1. bare, unpassivated NiSi(010) (space group No. 62, Pnma setting, b shortest), surface Ni atom (bonded to 4 Si, and to Cl of the adsorbate; 0.3 Å above the adsorbate-free surface's top heavy atom; one of 2 alike) beside reacted SnCl4 (split into Cl2Sn (on Ni and Si) and 2 × Cl (on Si)), 0.89 nm⁻² coverage: r2SCAN+rVV10 (remark: the thin slab distorts; the surface is metastable, as it has a lower form; other products may be lower) shortest Ni–Si bond 2.21 Å, maximum bond distance r_max(Ni–Si) 2.36 Å, nickel–chlorine bond distance to the adsorbate 2.29 Å